1. ordered Zr₀.₂₅Ti₀.₇₅O₂ [P2/m, no. 10]: DFT (PBEsol) (remark: doubtful) electron effective mass 0.97 m_e